DFT results

With r2SCAN+rVV10, we obtain for AgAlTe2 (space group I-42d) a mean Ag on-site force constant of 52 N/m, a mean Al on-site force constant of 135 N/m and a mean Te on-site force constant of 121 N/m.
With r2SCAN, we obtain for La2OS2 (space group P2_1/c, #14) a max. polar LO freq. of 438 cm⁻¹.
With r2SCAN+rVV10 and r2SCAN, we obtain for Cd2TeS (space group P-4m2) (remark: signs depend on the cell's orientation) a piezoelectric modulus d15 of 9.2 pC/N and a piezoelectric modulus d31 of 4.1 pC/N.
Calculations on BaSrGeO4 (space group P212121) with r2SCAN yield an ε_s of 15.6.
Calculations on valence-band holes in AuBa2InO4 (space group P4/mmm, #123) with r2SCAN + spin-orbit coupling yield a Seebeck coefficient (1e+18 cm⁻³ doping, 900 K) of 845 μV K⁻¹, a Seebeck coefficient (1e+19 cm⁻³ doping, 900 K) of 646 μV K⁻¹, a Seebeck coefficient (1e+20 cm⁻³ doping, 900 K) of 448 μV K⁻¹ and a Seebeck coefficient (1e+21 cm⁻³ doping, 900 K) of 252 μV K⁻¹.
With r2SCAN+U, we obtain for FeO7P2Sr (space group P2_1/c, #14) a mean Sr on-site force constant of 103 N/m, a mean Fe on-site force constant of 168 N/m, a mean P on-site force constant of 1018 N/m and a mean O on-site force constant of 354 N/m.
Calculations on KNaSi2O5 (space group P21/c) (at 600 K) with r2SCAN yield a cutoff frequency for 50% of the phonon heat transport in 100 nm grains of 109 cm⁻¹ and a cutoff frequency for 90% of the phonon heat transport in 100 nm grains of 687 cm⁻¹.
Calculations on BaCoO8V2 (space group P-3, #147) (evaluated at temperature T = 600 K) with r2SCAN+U yield a heat-carrier mean free path (median) of 3.2 nm, a median v_g of heat-carrying phonons of 2.4 km s⁻¹ and a τ_median of heat-conducting phonons of 1.8 ps.